Q: What does DFT (LDA) give for monoclinic Zn$_{6}$S$_{5}$Te [C2, no. 5]?
A: The m$_{e}$* is 0.13 m_e.

Q: What does N12 give for tetragonal CsLiCdSe$_{2}$ [I$\bar{4}$m2, no. 119]?
A: The m$_{e}$* is 0.20 m_e.

Q: What does OFR2 give for tetragonal PbCrO$_{4}$ [I4$_{1}$/a, no. 88]?
A: The m$_{e}$* is 1.06 m_e.

Task: estimate the revTPSS result for BaCa3Pd2O6 [C2] (remark: doubtful).
Answer: m$_{e}$* 0.80 m_e

Q: What does vdW-DF2 give for Pb4CdS5 [Immm] (remark: doubtful)?
A: The m$_{e}$* is 0.22 m_e.

Task: estimate the DFT-PBEsol result for monoclinic ZnGePAs [Cc, no. 9] (remark: doubtful).
Answer: m$_{e}$* 0.06 m_e

Q: What does DFT-PBEsol give for cubic Zr$_{4}$Rh$_{4}$SbAs$_{3}$ [P$\bar{4}$3m, no. 215]?
A: The m$_{e}$* is 0.32 m_e.

Q: What does WC give for trigonal MgZn$_{2}$P$_{2}$ [P$\bar{3}$m1, no. 164]?
A: The m$_{e}$* is 0.20 m_e.

Task: estimate the r2SCAN+D3(BJ) result for a free-standing 2D crystal of rhombohedral RaGa$_{2}$Br$_{6}$ [R3, no. 146] (1-layer).
Answer: m$_{e}$* 1.13 m_e

Task: estimate the DFT-r2SCAN result for monoclinic NbVO$_{5}$ [P2$_{1}$/m, no. 11].
Answer: m$_{e}$* 2.10 m_e

Q: What does PBEsol+D3 give for rhombohedral MgCdSn$_{2}$O$_{6}$ [R3, no. 146]?
A: The m$_{e}$* is 0.23 m_e.

Task: estimate the DFT-r2SCAN result for CaMgAgGaSe4 [I-4].
Answer: m$_{e}$* 0.20 m_e

Q: What does DFT-PBEsol give for monoclinic Al$_{2}$In$_{2}$AsSb$_{3}$ [C2, no. 5]?
A: The m$_{e}$* is 0.04 m_e.

Task: estimate the rVV10 result for Sb2OS2 [Cmc21].
Answer: m$_{e}$* 0.26 m_e

Task: estimate the DFT-r2SCAN result for Mg5SeS3Te [Cm] (remark: doubtful).
Answer: m$_{e}$* 0.32 m_e

Q: What does DFT-PBEsol give for tetragonal YBiO$_{4}$ [I4$_{1}$/amd, no. 141]?
A: The m$_{e}$* is 0.22 m_e.

Task: estimate the DFT-r2SCAN result for Sr6Al3GaAs8 [P1].
Answer: m$_{e}$* 0.45 m_e

Q: What does DFT-r2SCAN give for cubic Mg$_{2}$NbIr [F$\bar{4}$3m, no. 216]?
A: The m$_{e}$* is 0.24 m_e.

Q: What does DFT-PBEsol give for BaSrSnTiO6 [F-43m] (remark: doubtful)?
A: The m$_{e}$* is 3.01 m_e.

Task: estimate the MS-PBEl result for tetragonal NaLiRaSnSe$_{4}$ [I$\bar{4}$, no. 82] (remark: doubtful).
Answer: m$_{e}$* 0.34 m_e

Q: What does HISS give for monoclinic BaSr$_{4}$O$_{5}$ [C2/m, no. 12] (remark: doubtful)?
A: The m$_{e}$* is 0.51 m_e.

Task: estimate the DFT-r2SCAN result for orthorhombic K$_{4}$Ag$_{3}$AuC$_{8}$ [Fmmm, no. 69].
Answer: m$_{e}$* 0.35 m_e

Q: What does DFT-HSE06 give for tetragonal AgZnPO$_{4}$ [I$\bar{4}$, no. 82]?
A: The m$_{e}$* is 0.45 m_e.

Task: estimate the optB88-vdW result for a free-standing 2D crystal of orthorhombic MgTeMoO$_{6}$ [P2$_{1}$2$_{1}$2, no. 18] (1-layer).
Answer: m$_{e}$* 1.11 m_e

Task: estimate the r2SCAN+D3(BJ) result for a sheet of Mo3S2Se3Te [Cm] (2 layers).
Answer: m$_{e}$* 0.53 m_e

Q: What does DFT-r2SCAN give for monoclinic Cd$_{4}$HgS$_{2}$Se$_{3}$ [Cm, no. 8]?
A: The m$_{e}$* is 0.09 m_e.

Q: What does TASK give for Cu3Sc2AlSiSe8 [P-4]?
A: The m$_{e}$* is 0.80 m_e.

Q: What does rev-vdW-DF2 give for monoclinic Sc$_{2}$BiSbSe$_{6}$ [Cm, no. 8]?
A: The m$_{e}$* is 0.54 m_e.

Task: estimate the SCAN result for monoclinic H$_{2}$MgHgO$_{2}$F$_{2}$ [Pm, no. 6].
Answer: m$_{e}$* 0.46 m_e

Task: estimate the DFT-HSE06 result for triclinic InAl$_{3}$Sb$_{3}$As [P1, no. 1] (remark: doubtful).
Answer: m$_{e}$* 0.19 m_e

Q: What does DFT-PBEsol give for BaPbTiSnO6 [Pmmm]?
A: The m$_{e}$* is 0.39 m_e.

Task: estimate the DFT-r2SCAN result for a sheet of YGaI4 [C2/m] (3 layers) (remark: doubtful: the result may have an error that comes from the set-up or the analysis).
Answer: m$_{e}$* 0.69 m_e